Computed values

compound; symmetry; method; index of refraction at 22° to the a-axis for a wavelength of 589 nm; 589 nm refractive index for polarization 16° off the c-axis; refractive index n_b at 589 nm
K2TiBr4Cl2; C2/m, monoclinic; r²SCAN+rVV10 shifted to the HSE06 gap; 2.09; 2.18; 2.21